DFT results

We ran PBEsol+DMFT on CaCoIrSi2 (space group F222) (ordered variant in I-4m2) and found that its largest lasting moment of a d shell in the paramagnet is 0.057 μB, its largest instantaneous moment of a d shell is 1.355 μB and its mass enhancement of the quasiparticles is 1.125.
We ran HSE06+D3(BJ) on C4N5S3 (space group P-1) (at 6 GPa) and found that its density of states within about 0.4 eV of the Fermi level is 0.106 states/eV per atom.